Computed values

formula, space group, system, functional, remark, energy relative to the ferromagnetic start [meV per Co atom]
CdCoF4, "Cmmm, No. 65", spins alternating (110) planes, PBEsol+U, doubtful: it includes the strain energy of another functional's geometry, -1.31
CoZnO2, "P3m1, No. 156", spins alternating (0001) planes, DFT-PBE, doubtful: it includes the strain energy of another functional's geometry, -2.95
CdCoO2, "Pmc21, No. 26", spins alternating (100) planes, DFT-r2SCAN, doubtful: it includes the strain energy of another functional's geometry, -41.20
NbWCo6, P-6m2, no spin, DFT-r2SCAN, doubtful: it includes the strain energy of another functional's geometry, 50.35
CoAuAg2, Pmm2, spins alternating (010) planes, DFT (LDA), doubtful: it includes the strain energy of another functional's geometry, 14.25
GeCo, "Pm-3m, No. 221", no spin, DFT (LDA), doubtful: it includes the strain energy of another functional's geometry, 25.40
CoZrH3, "Cmcm, No. 63", no spin, DFT (LDA), doubtful: it includes the strain energy of another functional's geometry, -1.02
Co, Fm-3m, spins alternating (001) planes, WC, doubtful: it includes the strain energy of another functional's geometry, 178.4
ThCr2Si2-type BaCo2As2, -, no spin, DFT-PBE, -, 19.94
alpha-dicobalt silicide, -, no spin, DFT (LDA), doubtful: it includes the strain energy of another functional's geometry, 2.82
LiCdCoF6, "P-31c, No. 163", no spin, DFT-PBE, doubtful, -74.76
TaNb3Co8, "P3m1, No. 156", no spin, DFT (LDA), doubtful: it includes the strain energy of another functional's geometry, -0.79
LaCoO3, Imma, no spin, DFT-PBEsol, doubtful: it includes the strain energy of another functional's geometry, 4.68
CoZn2O3, "Cmc21, No. 36", no spin, revTPSS, doubtful: it includes the strain energy of another functional's geometry, 942.5
CoAg2Al2, "R-3m, No. 166", no spin, LAK, doubtful: it includes the strain energy of another functional's geometry, 224.8
TaWCo4, "F-43m, No. 216", no spin, PW91, doubtful: it includes the strain energy of another functional's geometry, 3.81
C15 ZrCo2, "Fd-3m, No. 227", no spin, WC, doubtful: it includes the strain energy of another functional's geometry, -0.71
CoPt, "P63/mmc, No. 194", spins alternating (10-10) planes, WC, doubtful: it includes the strain energy of another functional's geometry, 235.0
cobalt aluminide, "R-3m, No. 166", no spin, DFT (LDA), doubtful: it includes the strain energy of another functional's geometry, -13.83
Ag2CoSnO4, "C2/m, No. 12", spins alternating (001) planes, DFT (LDA), doubtful: it includes the strain energy of another functional's geometry, -4.41
Co6TaGeSi, "P-6, No. 174", no spin, revTPSS, doubtful: it includes the strain energy of another functional's geometry, 17.60
Co2ZrSnH6, Amm2, spins alternating (100) planes, DFT (LDA), doubtful: it includes the strain energy of another functional's geometry, 0.03
CoAg2Al3, "P3m1, No. 156", no spin, DFT (LDA), doubtful: it includes the strain energy of another functional's geometry, -6.23
trirutile cobalt tantalate, -, no spin, DFT (LDA), doubtful: it includes the strain energy of another functional's geometry, -51.73